When an O atom (of a hydroxyl; neighbours Ga at 2.08 Å (which has 6 O), Ga at 2.09 Å (6 O), In at 2.26 Å (4 O); H at 0.969 Å; 0.97 Å from the defect) at interstitial H (charge -1; as a hydroxyl; nearest metals Ga at 2.3 Å, Ga at 2.5 Å, In at 2.7 Å, Ga at 2.9 Å and In at 3.1 Å) in amorphous In-Ga-O with In:Ga = 1:2 is calculated with LAK on r2SCAN geometries (remark: such values missed their lab check; a learned potential made the glass; metals trap two of the electrons, and in HSE06 such forms are almost never as stable as charge +1), the quadrupole coupling C_Q of ¹⁷O is -6.70 MHz and the field-gradient asymmetry η is 0.20.
We ran LAK on r2SCAN geometries on an O atom (bonded to 2 In and 1 Ga; 3.19 Å from the defect) at interstitial H (charge +1; as a hydroxyl; nearest metals Ga at 2.5 Å, Zn at 2.5 Å, Zn at 2.9 Å, In at 3.1 Å and In at 3.4 Å) in amorphous InGaZnO4 of low density (5.24 g/cm³) (remark: such values missed their lab check; a learned potential made the glass) and found that its quadrupole coupling C_Q of ¹⁷O is 4.31 MHz.
We ran DFT (r2SCAN) on an O atom (bonded to 2 In and 1 Ga; 3.75 Å from the defect) at an O vacancy holding one H (charge -1; as H on metal; the missing O was bonded to 2 In and 2 Zn; nearest metals In at 1.7 Å, Zn at 1.9 Å, Zn at 2.0 Å, Zn at 2.6 Å and Zn at 3.3 Å) in amorphous In-Ga-Zn oxide (In:Ga:Zn = 1:1:2) (remark: such values missed their lab check; a learned potential made the glass; it may ionize in a larger cell; metals trap two of the electrons, and in HSE06 such forms are almost never as stable as charge +1; includes a lasting rearrangement of the glass) and found that its quadrupole coupling C_Q of ¹⁷O is 3.60 MHz and its field-gradient asymmetry η is 0.56.
When an O atom (bonded to 3 In and 1 Zn; 3.45 Å from the defect) at an O vacancy holding one H (charge +1; as H on metal; the missing O was bonded to 2 In and 2 Zn; nearest metals Zn at 2.0 Å, In at 2.1 Å, In at 2.4 Å, Zn at 2.6 Å and Zn at 3.1 Å) in amorphous 3:1:1 indium-gallium-zinc oxide is calculated with HSE06 on r2SCAN geometries (remark: such values missed their lab check; a learned potential made the glass), the quadrupole coupling C_Q of ¹⁷O is 1.84 MHz.
We ran LAK on r2SCAN geometries on an O atom (bonded to 3 In and 1 Ga; 3.17 Å from the defect) at an O vacancy (charge 0; the missing O was bonded to 4 In; nearest metals In at 1.7 Å, In at 2.3 Å, In at 2.6 Å, In at 2.7 Å and Ga at 3.4 Å) in amorphous 10:1:1 indium-gallium-zinc oxide (remark: such values missed their lab check; a learned potential made the glass; it may ionize in a larger cell) and found that its quadrupole coupling C_Q of ¹⁷O is 2.12 MHz.
When an O atom (bonded to 2 In and 1 Ga at 1.80 to 2.20 Å) in amorphous 1:3:2 indium-gallium-zinc oxide (undefected host, quenched structure no. 5) is calculated with r2SCAN with semicore states (remark: such values missed their lab check; a learned potential made the glass), the quadrupole coupling C_Q of ¹⁷O is 4.29 MHz.
When an O atom (bonded to 2 In and 1 Ga; 3.67 Å from the defect) at interstitial H (charge +1; as a hydroxyl; nearest metals Zn at 2.4 Å, Zn at 2.5 Å, Ga at 2.6 Å, In at 2.7 Å and In at 2.8 Å) in amorphous 4:2:3 indium-gallium-zinc oxide is calculated with DFT (r2SCAN) (remark: such values missed their lab check; a learned potential made the glass), the quadrupole coupling C_Q of ¹⁷O is 5.07 MHz and the field-gradient asymmetry η is 0.24.
When an O atom (bonded to 4 Zn; 3.61 Å from the defect) at interstitial H (charge +1; as a hydroxyl; nearest metals Zn at 2.4 Å, Zn at 2.4 Å, Zn at 2.4 Å, Zn at 2.5 Å and Zn at 2.5 Å) in amorphous In-Zn oxide (In:Zn = 1:5) is calculated with LAK on r2SCAN geometries (remark: such values missed their lab check; a learned potential made the glass), the quadrupole coupling C_Q of ¹⁷O is -2.42 MHz.
We ran DFT (r2SCAN) on an O atom (bonded to 2 In and 2 Zn; 2.71 Å from the defect) at an O vacancy (charge +2; the missing O was bonded to 3 In and 1 Zn; nearest metals In at 2.3 Å, In at 2.7 Å, Zn at 2.7 Å, In at 2.8 Å and In at 3.4 Å) in amorphous 5:1:3 indium-gallium-zinc oxide (remark: such values missed their lab check; a learned potential made the glass; includes a lasting rearrangement of the glass; the sign means little, as η is near 1) and found that its quadrupole coupling C_Q of ¹⁷O is -1.90 MHz and its field-gradient asymmetry η is 0.99.
When an O atom (bonded to 3 In and 1 Zn; 3.86 Å from the defect) at an O vacancy holding one H (charge +1; as H on metal; the missing O was bonded to 4 In and 1 Zn; nearest metals Zn at 1.9 Å, In at 2.4 Å, In at 2.6 Å, In at 2.8 Å and In at 2.8 Å) in amorphous In-Zn-O with In:Zn = 5:1 is calculated with LAK on r2SCAN geometries (remark: such values missed their lab check; a learned potential made the glass), the quadrupole coupling C_Q of ¹⁷O is -1.78 MHz.
When an O atom (bonded to 2 In, 1 Ga and 1 Zn; to 1 In, 1 Ga and 2 Zn without the defect; 3.22 Å from the defect) at interstitial H (charge +1; as a hydroxyl; nearest metals In at 2.5 Å, In at 2.7 Å, In at 2.7 Å, In at 2.7 Å and Zn at 2.7 Å) in amorphous 2:2:1 indium-gallium-zinc oxide is calculated with HSE06 on r2SCAN geometries (remark: such values missed their lab check; a learned potential made the glass; includes a lasting rearrangement of the glass), the quadrupole coupling C_Q of ¹⁷O is -3.29 MHz.
We ran LAK on r2SCAN geometries on an O atom (bonded to 2 In, 1 Ga and 1 Zn at 1.85 to 2.65 Å) in amorphous 2:1:1 indium-gallium-zinc oxide (undefected host, quenched structure no. 6) (remark: such values missed their lab check; a learned potential made the glass) and found that its quadrupole coupling C_Q of ¹⁷O is 3.41 MHz.
When an O atom (bonded to 1 In and 2 Ga; 3.61 Å from the defect) at interstitial H (charge +1; as a hydroxyl; nearest metals In at 2.5 Å, In at 2.7 Å, In at 2.7 Å, In at 2.9 Å and In at 3.0 Å) in amorphous In-Ga-O with In:Ga = 3:1 is calculated with DFT (r2SCAN) (remark: such values missed their lab check; a learned potential made the glass; includes a lasting rearrangement of the glass), the quadrupole coupling C_Q of ¹⁷O is -4.94 MHz and the field-gradient asymmetry η is 0.38.
We ran LAK on r2SCAN geometries on an O atom (bonded to 3 In; 3.03 Å from the defect) (the lower in coupling of 2 such) at an O vacancy (charge 0; the missing O was bonded to 4 In; nearest metals In at 1.6 Å, In at 1.8 Å, In at 2.2 Å, In at 2.5 Å and In at 3.6 Å) in amorphous-phase In2O3 (remark: such values missed their lab check; a learned potential made the glass) and found that its quadrupole coupling C_Q of ¹⁷O is 3.32 MHz.
When an O atom (bonded to 4 In at 2.07 to 2.46 Å) in amorphous In-Ga-O with In:Ga = 2:1 (undefected host, quenched structure no. 1) is calculated with HSE06 on r2SCAN geometries (remark: such values missed their lab check; a learned potential made the glass; the sign means little, as η is near 1), the quadrupole coupling C_Q of ¹⁷O is -2.90 MHz.
We ran DFT (r2SCAN) on an O atom (bonded to 1 In, 1 Ga and 2 Zn; 2.51 Å from the defect) at an O vacancy (charge 0; the missing O was bonded to 2 In and 2 Zn; nearest metals Zn at 1.6 Å, Zn at 1.7 Å, In at 1.9 Å, In at 2.6 Å and Ga at 3.4 Å) in amorphous 2:1:2 indium-gallium-zinc oxide (remark: such values missed their lab check; a learned potential made the glass) and found that its quadrupole coupling C_Q of ¹⁷O is -2.47 MHz and its field-gradient asymmetry η is 0.26.
When an O atom (bonded to 4 In; 3.60 Å from the defect) at interstitial H (charge -1; as a hydroxyl; nearest metals Zn at 2.3 Å, In at 2.5 Å, Ga at 2.6 Å, In at 2.8 Å and In at 3.4 Å) in amorphous 3:2:1 indium-gallium-zinc oxide is calculated with LAK on r2SCAN geometries (remark: such values missed their lab check; a learned potential made the glass; it may ionize in a larger cell; metals trap two of the electrons, and in HSE06 such forms are almost never as stable as charge +1), the quadrupole coupling C_Q of ¹⁷O is 2.35 MHz.
We ran DFT (r2SCAN) on an O atom (bonded to 3 Ga; 3.49 Å from the defect) at interstitial H (charge -1; as a hydroxyl; nearest metals Ga at 2.5 Å, In at 2.6 Å, Ga at 2.7 Å, Ga at 3.0 Å and Ga at 3.1 Å) in amorphous In-Ga-O with In:Ga = 1:5 (remark: such values missed their lab check; a learned potential made the glass; metals trap two of the electrons, and in HSE06 such forms are almost never as stable as charge +1) and found that its quadrupole coupling C_Q of ¹⁷O is -5.09 MHz and its field-gradient asymmetry η is 0.76.
When an O atom (bonded to 3 In and 1 Zn at 1.93 to 2.41 Å) in amorphous 5:1:6 indium-gallium-zinc oxide (undefected host, quenched structure no. 4) is calculated with LAK on r2SCAN geometries (remark: such values missed their lab check; a learned potential made the glass; the sign means little, as η is near 1), the quadrupole coupling C_Q of ¹⁷O is -2.14 MHz.
We ran DFT (r2SCAN) on an O atom (bonded to 4 In at 2.13 to 2.28 Å) (the higher in coupling of 2 such) in amorphous 4:1:1 indium-gallium-zinc oxide (undefected host, quenched structure no. 2) (remark: such values missed their lab check; a learned potential made the glass) and found that its quadrupole coupling C_Q of ¹⁷O is 1.48 MHz and its field-gradient asymmetry η is 0.79.
When an O atom (bonded to 1 In and 2 Ga at 1.81 to 2.12 Å) in amorphous In-Ga oxide (In:Ga = 1:1) (defect-free, quenched sample 3) is calculated with r2SCAN with semicore states (remark: such values missed their lab check; a learned potential made the glass), the quadrupole coupling C_Q of ¹⁷O is 4.82 MHz.
When an O atom (bonded to 3 Ga at 1.83 to 1.89 Å) in amorphous-phase Ga2O3 (undefected host, quenched structure no. 2) is calculated with LAK on r2SCAN geometries (remark: such values missed their lab check; a learned potential made the glass), the quadrupole coupling C_Q of ¹⁷O is 5.49 MHz.
When an O atom (bonded to 2 In and 2 Zn; to 2 In and 1 Zn without the defect; 3.44 Å from the defect) at an O vacancy holding one H (charge +1; as H on metal; the missing O was bonded to 3 In and 1 Zn; nearest metals In at 2.0 Å, In at 2.3 Å, In at 2.5 Å, Zn at 2.6 Å and Zn at 2.6 Å) in amorphous In-Zn-O with In:Zn = 1:1 is calculated with HSE06 on r2SCAN geometries (remark: such values missed their lab check; a learned potential made the glass), the quadrupole coupling C_Q of ¹⁷O is -2.34 MHz.
We ran HSE06 on r2SCAN geometries on an O atom (bonded to 2 Ga and 1 Zn; 2.84 Å from the defect) at an O vacancy holding one H (charge +1; as H on metal; the missing O was bonded to 3 Ga; nearest metals Ga at 2.0 Å, Ga at 2.4 Å, Ga at 2.5 Å, Ga at 3.1 Å and Zn at 3.5 Å) in amorphous Ga-Zn-O with Ga:Zn = 5:1 (remark: such values missed their lab check; a learned potential made the glass; the sign means little, as η is near 1) and found that its quadrupole coupling C_Q of ¹⁷O is -3.83 MHz.
We ran LAK on r2SCAN geometries on an O atom (bonded to 4 In; 3.07 Å from the defect) at an O vacancy (charge +2; the missing O was bonded to 4 In; nearest metals In at 2.0 Å, In at 2.1 Å, In at 2.3 Å, In at 2.6 Å and In at 3.4 Å) in amorphous In-Zn-O with In:Zn = 2:1 (remark: such values missed their lab check; a learned potential made the glass) and found that its quadrupole coupling C_Q of ¹⁷O is -2.20 MHz.
When an O atom (bonded to 1 In and 3 Zn; 3.89 Å from the defect) at an O vacancy (charge 0; the missing O was bonded to 1 In and 3 Zn; nearest metals Zn at 1.7 Å, In at 1.9 Å, Zn at 1.9 Å, Zn at 2.2 Å and Zn at 3.0 Å) in amorphous In-Zn-O with In:Zn = 1:3 is calculated with DFT (r2SCAN) (remark: such values missed their lab check; a learned potential made the glass; it may ionize in a larger cell), the quadrupole coupling C_Q of ¹⁷O is 2.66 MHz and the field-gradient asymmetry η is 0.54.
When an O atom (bonded to 2 In and 1 Ga at 1.84 to 2.10 Å) in amorphous 3:1:2 indium-gallium-zinc oxide (undefected host, quenched structure no. 4) is calculated with LAK on r2SCAN geometries (remark: such values missed their lab check; a learned potential made the glass), the quadrupole coupling C_Q of ¹⁷O is 4.55 MHz.